[DFT-PBEsol] RbC8 in P6/mmm, +1% biaxial strain in the (0001) plane (remark: doubtful): strain normal to the (0001) plane = -0.915 %
[DFT-PBEsol] SnGeSi2O8 in Cmmm, at 15 GPa: hole mass (harmonic mean over directions) = 1.259 m_e
[WC] AuGaAl in F4̄3m, +4.5% (001) biaxial strain: volume = 19.2 Å³ per atom
[PET-MAD-S 1.6 (machine-learned potential)] γ-CuTi-type ZrAg: shear modulus (Hill average) = 42.42 GPa, Young's modulus (Hill average) = 111.6 GPa, elastic constant C11 = 131.6 GPa, elastic constant C12 = 96.54 GPa, elastic constant C13 = 76.91 GPa, elastic constant C33 = 140.0 GPa
[DFT (LDA)] Mn₂Co₄GeSb in R3̄m, -2% (0001) biaxial strain: magnetic moment = 1.22 μB per atom
[DFT-PBE] Sc3In2N5 in I4/mmm, +1.5% uniaxial strain along [001]: volume = 12.3 Å³ per atom
[LAK] palladium in Fm3̄m, at 10 gigapascals: density of states within about 0.2 eV of the Fermi level = 2.062 states/eV per atom, mean Fermi velocity = 2.785 10⁵ m/s, Drude plasma energy (mean over directions) = 6.992 eV, resistivity times mean free path, ρλ (mean over directions) = 4.859 10⁻¹⁶ Ω m²; vs measured: Pd (Fm-3m) at ambient pressure: plasma energy 5.5 eV
[PET-MAD-S 1.6 (machine-learned potential)] ordered GaP₀.₂As₀.₆Sb₀.₂ in Cm: volume = 23.4 Å³ per atom
[rigid-ion Morse (force field)] ordered Ba₀.₅Sr₀.₅TiO₃ in P4mm, +0.8% (001) biaxial strain (remark: doubtful): energy relative to the unstrained cell = 1.108 meV/atom, mean in-plane stress, positive in tension = 1.770 GPa
[DFT-r2SCAN] Sn₃SSe₂ in Immm: bulk modulus = 54 GPa
[DFT-PBE] HfSiC₂ in P3m1, +1.5% (0001) biaxial strain: volume = 13.5 Å³ per atom
[DFT-PBEsol] ZnGa₂GeO₆ in P6̄m2: calculated band gap = 0.00 eV